First-principles data

We ran DFT-PBEsol on trigonal NiSi2(0001) surface (space group P-3m1) (15.9 Å thick film) and found that its density of states N(E) averaged over approximately EF ± 0.2 eV is 0.431 states/eV per atom. We ran AM05 on the (100) surface of PtNiGeSi (space group P21) (14.6 Å film) and found that its density of states N(E) averaged over approximately EF ± 0.2 eV is 0.445 states/eV per atom. We ran r2SCAN+rVV10 on a (001)-oriented slab of Cu (≈14-Å-thick layer) (remark: doubtful) and found that its density of states N(E) averaged over approximately EF ± 0.2 eV is 0.305 states/eV per atom. When γ-TiAl(101) surface (6.9 Å thick film) is calculated with DFT-r2SCAN, the density of states N(E) averaged over approximately EF ± 0.2 eV is 1.166 states/eV per atom. When bcc Fe(001) surface (space group Im-3m) (12.9 Å thick film) is calculated with DFT-PBE, the density of states N(E) averaged over approximately EF ± 0.2 eV is 1.163 states/eV per atom, the spin polarization near the Fermi level is -2.19 % and the max. atomic spin moment ms is 2.888 μB. We ran DFT (LDA) on tetragonal CoAgAl2(110) surface (space group P4/mmm) (4.0 Å thick film) and found that its density of states N(E) averaged over approximately EF ± 0.2 eV is 0.723 states/eV per atom and its max. atomic spin moment ms is 0.125 μB. In the lab, Fe0.5Ni0.5 (alloy, Fm-3m) shows an ordered moment of 2.54 μB (single crystal, for Fe, 300 K, disordered, neutron scattering). When tetragonal NiFe (space group P4/nmm) is calculated with DFT-PBE, the density of states N(E) averaged over approximately EF ± 0.2 eV is 0.901 states/eV per atom, the average electron speed at the Fermi level is 3.077 10⁵ m/s and the max. atomic spin moment ms is 2.544 μB. When a (010)-oriented slab of TiSi (≈8-Å-thick layer) is calculated with DFT-PBEsol, the density of states N(E) averaged over approximately EF ± 0.2 eV is 0.844 states/eV per atom. We ran WC on trigonal WSi3C4 (space group P3m1) and found that its density of states N(E) averaged over approximately EF ± 0.2 eV is 0.229 states/eV per atom. We ran DFT-PBEsol on B2 RuAl(110) surface (space group Pm-3m) (12.6 Å thick film) and found that its density of states N(E) averaged over approximately EF ± 0.2 eV is 0.929 states/eV per atom. When the (100) surface of Zr4TiC5 (space group C2/m) (9.5 Å film) is calculated with DFT-PBE, the density of states N(E) averaged over approximately EF ± 0.2 eV is 0.490 states/eV per atom. When L12 TaCo3(111) surface (8.3 Å thick film) is calculated with DFT-PBE, the density of states N(E) averaged over approximately EF ± 0.2 eV is 1.498 states/eV per atom. When an ultrathin sheet of monoclinic PdTaNbSe6 (space group Cm) (1-layer-thick film) is calculated with rVV10, the density of states N(E) averaged over approximately EF ± 0.2 eV is 0.182 states/eV per atom. When tetragonal HfCoNiSi2(100) surface (space group I-4m2) (5.5 Å thick film) is calculated with DFT-PBEsol, the density of states N(E) averaged over approximately EF ± 0.2 eV is 0.995 states/eV per atom. When the (010) surface of Co4SiGe3 (space group Cm) (5.5 Å film) is calculated with DFT-PBE, the density of states N(E) averaged over approximately EF ± 0.2 eV is 0.921 states/eV per atom. We ran DFT-PBEsol on anti-NiAs-type NbN and found that its density of states N(E) averaged over approximately EF ± 0.2 eV is 0.200 states/eV per atom and its average electron speed at the Fermi level is 4.783 10⁵ m/s. We ran DFT-PBEsol on tetragonal MnAl(110) surface (space group P4/mmm) (11.6 Å thick film) and found that its density of states N(E) averaged over approximately EF ± 0.2 eV is 0.684 states/eV per atom, its spin polarization near the Fermi level is -10.15 % and its max. atomic spin moment ms is 2.687 μB. When rock salt YS(001) surface (11.1 Å thick film) is calculated with PBE+SOC, the density of states N(E) averaged over approximately EF ± 0.2 eV is 0.519 states/eV per atom. When hexagonal CsC8(10-10) surface (space group P6/mmm) (8.6 Å thick film) is calculated with DFT-PBEsol, the density of states N(E) averaged over approximately EF ± 0.2 eV is 0.523 states/eV per atom. When a (101)-oriented slab of Ta2Si (roughly 10 Å in thickness, outermost Si sites occupied by Zr) is calculated with DFT-r2SCAN, the density of states N(E) averaged over approximately EF ± 0.2 eV is 0.617 states/eV per atom. When a sheet of B2CTe (space group P3m1) (5 layers) is calculated with rev-vdW-DF2 (remark: doubtful: differences from other cells or methods may come from unequal k-meshes, smearings or other settings), the density of states N(E) averaged over approximately EF ± 0.2 eV is 0.260 states/eV per atom. When hexagonal Au2AgSn (space group P-6m2) is calculated with DFT-PBE, the density of states N(E) averaged over approximately EF ± 0.2 eV is 0.443 states/eV per atom and the average electron speed at the Fermi level is 8.642 10⁵ m/s. When orthorhombic ordered W0.5Mo0.5N(100) surface (space group Imm2) (7.1 Å thick film) is calculated with DFT (LDA), the density of states N(E) averaged over approximately EF ± 0.2 eV is 0.647 states/eV per atom. We ran DFT (LDA) on rhombohedral Hg2PBr (space group R3m) and found that its density of states N(E) averaged over approximately EF ± 0.2 eV is 0.117 states/eV per atom.